DFT results

| Crystal | Space group | Case | Theory | Result |
|---|---|---|---|---|
| TaRe3S4Te4 | R3m | In substituting for Ta, 1 in 4 | r2SCAN+SOC | density of states within about 0.4 eV of the Fermi energy 0.374 states/eV per atom |
| ZrTiWSi2 | Cmmm | - | HSE03 | atomic volume 15.8 A^3/atom |